Computed values

crystal  case  functional  remark  mean optical permittivity
P21/c ZrO2 with 6.25% of the cations replaced by Sb, charge-balanced by O vacancies at 1.56% site concentration  cell and ions relaxed to zero stress, single Zr30Sb2O63 SQS cell  LDA  not checked against measurements  5.47
tetragonal P42/nmc HfO2 with In substituting 6.25% of the cation sites and charge-compensating vacancies on 1.56% of the O sites  cell and ions relaxed to zero stress, single Hf30In2O63 SQS cell  r2SCAN+rVV10  not checked against measurements; the tetragonal cell is distorted, and is tetragonal only on average  4.70
tetragonal P42/nmc HfO2 with Al and V substituting 6.25% and 6.25% of the cations, respectively  cell and ions relaxed to zero stress, single Hf28Al2V2O64 SQS cell  PBEsol  not checked against measurements; the tetragonal cell is distorted, and is tetragonal only on average  5.17
tetragonal P42/nmc HfO2 co-doped with Nb on 12.5% of cation sites and N on 6.25% of anion sites  cell and ions relaxed to zero stress, single Hf28Nb4O60N4 SQS cell  LDA  not checked against measurements; the tetragonal cell is distorted, and is tetragonal only on average  5.64
dual cation-doped m-HfO2 (P21/c) with Al on 6.25% and Y on 6.25% of cation sites and charge-compensating vacancies on 3.12% of O sites  cell and ions relaxed to zero stress, single Hf28Al2Y2O62 SQS cell  LDA  not checked against measurements  4.79
tetragonal (P42/nmc) Hf0.5Zr0.5O2 with Ti on 18.8% of the cation sites  stress-free, one quasi-random Hf13Zr13Ti6O64 cell  HSE06  not checked against measurements; the tetragonal cell is distorted, and is tetragonal only on average; the cell is held, and may deform if free  4.67
Si-doped tetragonal HfO2 (P42/nmc) with 12.5% of the cation sites substituted  cell and ions relaxed to zero stress, single Hf28Si4O64 SQS cell  PBEsol  not checked against measurements; the tetragonal cell is distorted, and is tetragonal only on average; the cell is held, and may deform if free  4.91
tetragonal P42/nmc HfO2 with La and P substituting 9.38% and 9.38% of the cations, respectively  cell and ions relaxed to zero stress, single Hf26La3P3O64 SQS cell  r²SCAN  not checked against measurements; the tetragonal cell is distorted, and is tetragonal only on average  4.47
polar orthorhombic (Pca2_1) ZrO2, La on 6.25% of cation sites, Si on 3.12% of cation sites, compensating O vacancies on 1.56% of O sites  cell and ions relaxed to zero stress, single Zr29La2SiO63 SQS cell  HSE06  not checked against measurements; the polar phase is strongly distorted  4.57
Hf0.5Zr0.5O2 (polar orthorhombic Pca2₁) doped with Ba on 3.12% of the cation sublattice and charge-balanced by vacancies on 1.56% of O sites  cell and ions relaxed to zero stress, single Zr16Hf15BaO63 SQS cell  LDA  not checked against measurements  5.31
tetragonal P42/nmc HfO2 with Dy substituting 18.8% of the cation sites and charge-compensating vacancies on 4.69% of the O sites  cell and ions relaxed to zero stress, single Hf26Dy6O61 SQS cell  r²SCAN  not checked against measurements; the tetragonal cell is distorted, and is tetragonal only on average; nearer to cubic than to tetragonal  4.59
P21/c HfO2 with 6.25% of the cations replaced by Ba, charge-balanced by O vacancies at 3.12% site concentration  cell and ions relaxed to zero stress, single Hf30Ba2O62 SQS cell  r2SCAN+rVV10  not checked against measurements  4.51
tetragonal P42/nmc HfO2 with Sc substituting 12.5% of the cation sites and charge-compensating vacancies on 3.12% of the O sites  lattice-matched to the polar phase's (001) plane under -2% biaxial strain, own minimum-energy orientation, cation disorder from a single Hf28Sc4O62 SQS  r²SCAN  not checked against measurements; the tetragonal cell is distorted, and is tetragonal only on average  4.67
La,P-codoped polar orthorhombic Hf0.5Zr0.5O2 (Pca2₁) with 6.25% La and 6.25% P on the cation sites  cell and ions relaxed to zero stress, single Hf14Zr14La2P2O64 SQS cell  r²SCAN  not checked against measurements; the polar phase is strongly distorted; a more distorted form of the stress-free polar phase is lower  4.68
polar orthorhombic (Pca21) ZrO2 with Sc on 6.25% of the cation sites and F on 3.12% of the anion sites  stress-free, one quasi-random Zr30Sc2O62F2 cell  LDA  not checked against measurements  5.40
P42/nmc-phase Hf0.5Zr0.5O2 with 12.5% V cation substitution compensated by vacancies on 3.12% of the cation sites  cell and ions relaxed to zero stress, single Zr14Hf13V4O64 SQS cell  r2SCAN+rVV10  not checked against measurements; the tetragonal cell is distorted, and is tetragonal only on average  5.09
HfO2 in the monoclinic P21/c phase, Y substituting on 12.5% of cation sites and F on 6.25% of anion sites  cell and ions relaxed to zero stress, single Hf28Y4O60F4 SQS cell  HSE06  not checked against measurements  4.08
polar orthorhombic (Pca21) Hf0.25Zr0.75O2 with Sc on 6.25% of the cation sites and compensating vacancies on 1.56% of the O sites  stress-free, one quasi-random Zr23Hf7Sc2O63 cell  r²SCAN  not checked against measurements  4.91
ZrO2 in the monoclinic P21/c phase, La substituting on 12.5% of cation sites and F on 6.25% of anion sites  cell and ions relaxed to zero stress, single Zr28La4O60F4 SQS cell  r2SCAN+rVV10  not checked against measurements  4.66
monoclinic (P21/c) HfO2 with Sm on 6.25% of the cation sites and compensating vacancies on 1.56% of the O sites  stress-free, one quasi-random Hf30Sm2O63 cell  LDA  not checked against measurements  4.91
tetragonal P42/nmc Hf0.5Zr0.5O2 with Tm substituting 18.8% of the cation sites and charge-compensating vacancies on 4.69% of the O sites  cell and ions relaxed to zero stress, single Hf13Zr13Tm6O61 SQS cell  LDA  not checked against measurements; nearer to cubic than to tetragonal  5.18
Ce-doped tetragonal Hf0.5Zr0.5O2 (P42/nmc) with 6.25% of the cation sites substituted  lattice-matched to the polar phase's (111) plane under +1% biaxial strain, own minimum-energy orientation, cation disorder from a single Hf15Zr15Ce2O64 SQS  r²SCAN  not checked against measurements; the tetragonal cell is distorted, and is tetragonal only on average; the atoms moved further after the cell was relaxed, which leaves some stress  5.01
tetragonal (P42/nmc) HfO2 with Si on 6.25% of the cation sites  clamped to the polar phase's (111) plane at +3% biaxial strain, in its own lowest orientation, one quasi-random Hf30Si2O64 cell  r²SCAN  not checked against measurements; the tetragonal cell is distorted, and is tetragonal only on average  4.57
monoclinic ZrO2, space group P21/c, with Ga on 3.12% and Nb on 3.12% of cation sites  cell and ions relaxed to zero stress, single Zr30GaNbO64 SQS cell  PBEsol  not checked against measurements  5.35